First-principles data

[RPBE] PdMg2La (space group Cmcm), (010) facet: energy of hydrogen adsorption with the revised Perdew–Burke–Ernzerhof (RPBE) functional = -0.66 eV, CO adsorption energy (RPBE) = -1.35 eV, H adsorption energy minus CO adsorption energy (RPBE) = 0.69 eV
[RPBE] Ga3Au6Sr2 (space group R-3c) (remark: −0.07 eV on another face): energy of hydrogen adsorption with the revised Perdew–Burke–Ernzerhof (RPBE) functional = 0.226 eV